DFT results

Formula; Symmetry; Case; Functional; Remark; Change in the work of rigid separation from the pure host value, per ruthenium atom [eV]; Maximum traction under rigid separation [GPa]; Relative change in cohesive strength (peak traction) vs. the pure crystal [%]
Cu; Fm-3m; cleavage through a sheet of Ru on Cu sites in the (111) plane, 18.09 Ru per nm² or 1 per primitive cell of the plane, neutral cell, cut between atomic planes 2.06 Å apart; r2SCAN; not checked against measurements; 0.18; 27.5; 23.7